Simulation summary

formula  symmetry  theory  result  experiment
Ag1 Au1 Li2 O2  Fmmm  HSEsol  computed direct gap E_g^dir 2.94 eV; mass per unit volume 7.50 g/cm³; ΔE vs. competing phases 84 meV/atom  -
Si32C31  P-42m  HSE06  mass per unit volume 3.22 g/cm³; ΔE vs. competing phases 68 meV/atom  -
Al1 Mg1 Si2 Te6  P312  r2SCAN  mass per unit volume 4.67 g/cm³; ΔE vs. competing phases 67 meV/atom; energy of cohesion 3.18 eV atom⁻¹; Fermi-level density of states 0.73 per eV per atom  -
Be2 Ga1 Ge1 N5 Si1 (150) surface  C222_1  r2SCAN  surface energy 2.47 J m-2  -
Ba1 C2 N6 Th2  R-3m  G0W0 from r2SCAN  computed fundamental band gap from G₀W₀ 3.09 eV  -
Cu1 Te4 Th1 Y1  P2/m  r2SCAN+D4  elastic shear modulus 14 GPa; Young's modulus E 36 GPa  -
Al1 Cd2 Pd2 (001) surface  I4/mmm  the study of adsorption in HSE06 (starting from r2SCAN's structures)  HSE06-calculated oxygen adsorption energy ΔE_O 1.11 eV  -
Cd3 Se1 Te2  Cc  r2SCAN+rVV10  computed E_g 1.03 eV  -
Sr1 Zn12 (331) surface  Fm-3c  r2SCAN  vacuum work function 3.93 eV  -
Ag1 Se8 Y5  C2/m  r2SCAN  enthalpy of formation -1.94 eV atom⁻¹  -
Se2 Sn1  Pca2_1  r2SCAN+rVV10  mass per unit volume 5.02 g/cm³; ΔE vs. competing phases 75 meV/atom; energy of cohesion 3.33 eV atom⁻¹  Se2 Sn1 (P-3m1): cohesive energy 3.03 eV per atom (heats of formation); Se2 Sn1 (trigonal, P-3m1): density 6.01 g/cm³
As2 Be1 Ge1 Si2 (010) surface  Cmc2_1  r2SCAN  ionization potential 4.89 eV  -
Co3 Ni1 Te8  P2/m  r2SCAN  enthalpy of formation -0.15 eV atom⁻¹  -
Ca1 Cu4 La1  P6/mmm  r2SCAN  bulk modulus K 62 GPa  -
As4 Ba2 Cu3 Fe1  P4_2/mcm  r2SCAN  enthalpy of formation -0.65 eV atom⁻¹  -
Hf2 O7 Sr3  Cmc2_1  r2SCAN  volume per atom 14.6 A^3/atom  -